When tetragonal Au5ZnSi [P4/mmm] is calculated with r²SCAN, from the Fermi surface, the mean plasma energy ħω_p is 7.35 eV.

When orthorhombic Ga6GeAs4Te5 [Imm2] is calculated with r²SCAN, the atomic volume is 27.2 Å³/atom.